First-principles data

Formula  Space group  Case  Theory  Remark  Result
HfZr5N6  Pmmm  O substituting for N (site 4 of 4), 1 in 12  AM05  -  density of states within about 0.4 eV of the Fermi level 0.316 states/eV per atom
Pt2Si3  P63/mmc  neutral Pt interstitial, 30-atom cell  DFT (PBEsol)  -  density of states within about 0.4 eV of the Fermi level 0.258 states/eV per atom
L12 PtNi₃  Pm-3m  Co_Pt, 1 out of 8  DFT (PBE)  -  density of states within about 0.4 eV of the Fermi level 1.520 states/eV per atom; spin polarisation near the Fermi level -55.14 %; net spin moment of the cell 19.78 μB; largest spin moment on one atom 1.885 μB
cubic KCd₁₃  Fm-3c  Al_Cd (12-fold site), 1 out of 26  DFT (PBEsol)  doubtful: the k-mesh, or the interpolation on it, may be too coarse  density of states within about 0.4 eV of the Fermi level 0.210 states/eV per atom
monoclinic HfTi₃Si₂Ge₂  Pm  Ta_Ti (site 3 of 3), 16.7% Ta doping  revTPSS  doubtful: the average over energy may be far from the value at the Fermi level itself, and can even change the other way  density of states within about 0.4 eV of the Fermi level 0.467 states/eV per atom
Zr3CN  R3c  neutral O interstitial, 30-atom cell  DFT (PBE)  -  density of states within about 0.4 eV of the Fermi level 0.512 states/eV per atom
MnAl12  Im-3  -  r2SCAN meta-GGA  -  density of states within about 0.4 eV of the Fermi level 0.269 states/eV per atom
TaNb3PN3  Pm  -  DFT (PBEsol)  doubtful: the average over energy may be far from the value at the Fermi level itself, and can even change the other way  density of states within about 0.4 eV of the Fermi level 0.155 states/eV per atom
orthorhombic OsB2  Pmmn  neutral Os vacancy, 24-atom cell  DFT (PBE)  -  density of states within about 0.4 eV of the Fermi level 0.238 states/eV per atom
tetragonal RuCuAl₄  P4/mmm  -  DFT (PBEsol)  -  density of states within about 0.4 eV of the Fermi level 0.480 states/eV per atom
In₂GaSe₄  -  neutral V_In (4-fold site) in a sheet, supercell of 28 atoms  DFT (PBEsol)  doubtful  density of states within about 0.4 eV of the Fermi level 0.125 states/eV per atom
cubic iron chromium sulfide  Fd-3m  neutral Sᵢ, supercell of 28 atoms  DFT (PBEsol)  -  density of states within about 0.4 eV of the Fermi level 0.629 states/eV per atom; spin polarisation near the Fermi level 46.31 %; net spin moment of the cell 8.007 μB; largest spin moment on one atom 2.641 μB
CsCl-type LiHg  Pm-3m  -  AM05  -  density of states within about 0.4 eV of the Fermi level 0.291 states/eV per atom
rhombohedral W₃Mo  R-3m  Cr_Mo, +1% (0001) biaxial strain ({111} of the parent cubic lattice), 20% Cr-doped  r2SCAN meta-GGA  -  density of states within about 0.4 eV of the Fermi level 0.489 states/eV per atom
rhombohedral Si₃C  R-3m  P_Si (next to 3 C), 4.17% P doping  GFN1-xTB (tight binding)  -  density of states within about 0.4 eV of the Fermi level 0.180 states/eV per atom
TiZr3SSe7  P3m1  neutral Zr vacancy (site 2 of 3), 36-atom cell  GFN1-xTB (tight binding)  doubtful: it relaxed to a cell whose proportions differ from the given one's by over 8%  density of states within about 0.4 eV of the Fermi level 0.912 states/eV per atom